Calculated properties

the reaction W(C6H6)* → W* + C6H6* on W(110)
functional: rev-vdW-DF2
d(W–C) at the transition state for the bond being cleaved: 3.37 Å
imaginary frequency of the transition state (magnitude, rigid slab): 63 cm^-1
total net Bader charge of the adsorbed species in the TS geometry: -1.14 e
ZPE correction to Ea,fwd: 0.03 eV

β-Si₃N₄(0001) (NH₂: 6.0 nm⁻², NH: 6.0 nm⁻²), band of the symmetric N-C stretch of CH3 bonded to N (3 modes per cell) at the reacting site after the step N-H* + Hf(NMe2)4 → N-Hf(NMe2)3* + HNMe2, cell area 1.5 nm²
functional: rev-vdW-DF2
remark: not checked against measurements; the product may have lower forms
absolute IR intensity A per cell (E-field perpendicular to the surface): 7.8 km/mol